Calculated properties

## Mo$_{2}$TiB$_{2}$ in P4/mbm, #127
r²SCAN results
C11: 572 GPa
C12: 121 GPa
C13: 147 GPa
C33: 545 GPa
C44: 210 GPa
C66: 179 GPa

## K$_{3}$HPo in Pm$\bar{3}$m, #221
r2SCAN+rVV10 results
EFG tensor eigenvalue V$_{zz}$ for K: -1.44 ×10²¹ V/m²
EFG asymmetry (K): 0.00
abs(C$_{Q}$) for K: 2.10 MHz
max. NQR freq. (K): 1.05 MHz
EFG tensor eigenvalue V$_{zz}$ for H: 0.00 ×10²¹ V/m²
EFG tensor eigenvalue V$_{zz}$ for Po: 0.00 ×10²¹ V/m²

## YSc5Zn6 in Immm
r²SCAN results
average imaginary part of the interband relative permittivity (800–2500 nm): 12

## MoMnSr$_{2}$O$_{6}$ in I4/m, #87
r2SCAN+U shifted to the HSE06 gap results
zero-frequency electronic refractive index: 2.30
electronic dielectric constant: 5.29
refractive index n (λ = 589 nm): 2.61
Δn(λ → ∞): 0.072
Δn(589 nm): 0.260
photon energy at which the direct absorption coefficient reaches 1 μm⁻¹: 2.08 eV

## MnDy$_{2}$BaO$_{5}$ in Pnma, #62
r2SCAN+U shifted to the HSE06 gap results
remark: 4f levels left out
photon energy at which the direct absorption coefficient reaches 1 μm⁻¹: 4.35 eV
calculated absorption onset relative to the band gap: 1.47 eV
photon energy at which the direct absorption coefficient reaches 10 μm⁻¹: 5.32 eV
coefficient of direct absorption for 589 nm light: 0.00 per μm
theoretical maximum power conversion efficiency of a 0.5 μm thick solar cell from direct absorption: 0.5 %

## Zn$_{2}$AuSc$_{3}$ in P4/mmm, #123
r²SCAN results
Sc 3d partial density of states at the Fermi level per eV per Sc atom: 0.98
Au 5d partial density of states at the Fermi level per eV per Au atom: 0.077
Zn 3d partial density of states at the Fermi level per eV per Zn atom: 0.018

## ZnCu$_{6}$ in R$\bar{3}$, #148
r²SCAN results
optical dielectric constant (real part, 633 nm): -14
absorptive part ε$_{2}$ of the complex permittivity for 633 nm light: 5.1

## Pd$_{2}$Rh$_{2}$La$_{5}$ in Cmce, #64
r²SCAN results
La–Rh nearest-neighbor distance: 2.97 Å
nearest-neighbour Rh–Rh distance: 2.97 Å
La–Pd nearest-neighbor distance: 3.06 Å